{"formula": "clean Ru(0001) surface", "case": "surface Ru atom (bonded to 9 Ru, and to 2 C and Ru of the adsorbate; level with the adsorbate-free surface's top heavy atom) beside reacted tricarbonyl(1,3-cyclohexadiene)ruthenium (split into C8H8O2Ru (on Ru) and CO (on Ru)), adsorbate coverage of 0.99 per nm²", "xc": "r2SCAN ΔSCF on r2SCAN+rVV10 geometries", "remark": "its lab check passed, but had no case like this; other products may be lower", "core-level Ru 3d5/2 binding energy (from the Fermi level, calibrated to one measured line) [eV]": 279.81, "core-level Ru 3d5/2 binding-energy shift (relative to the substrate's own line) [eV]": -0.18, "initial-state part of the Ru 3d5/2 shift (relative to the substrate's own line) [eV]": -0.21, "final-state (screening) part of the Ru 3d5/2 shift (relative to the substrate's own line) [eV]": 0.03}